DFT results

Task: estimate the r2SCAN+U result for V₂TlCsF₆ [P-6m2].
Answer: V/N 17 Å^3/atom

Task: estimate the r²SCAN result for YLi₅O₄ [Pmmn].
Answer: V/N 11 Å^3/atom

Task: estimate the r2SCAN+rVV10 result for HgAgTlO₂ [C2/c].
Answer: V/N 19 Å^3/atom

Q: What does r2SCAN+U give for MoFe₂Na₂O₅ [C2/m]?
A: The V/N is 11 Å^3/atom.

Q: What does r²SCAN give for SrB₂C₄ [Cmcm]?
A: The V/N is 12 Å^3/atom.

Q: What does r2SCAN+rVV10 give for CrKRbCl₄ [P2₁]?
A: The V/N is 28 Å^3/atom.

Task: estimate the r²SCAN result for NpCaF₆ [P2₁/m].
Answer: V/N 13 Å^3/atom

Q: What does r2SCANh give for chalcopyrite SnMgP₂?
A: The V/N is 25 Å^3/atom.

Task: estimate the r2SCAN+D3 result for CaF2·6H2O [P321].
Answer: V/N 8 Å^3/atom

Q: What does r²SCAN give for CsMnFeF6 [Imma]?
A: The V/N is 16 Å^3/atom.

Q: What does r²SCAN give for HgAgKS₂ [I-4m2]?
A: The V/N is 24 Å^3/atom.

Q: What does r2SCAN+rVV10 give for Li5GeN3 [Imm2]?
A: The V/N is 9 Å^3/atom.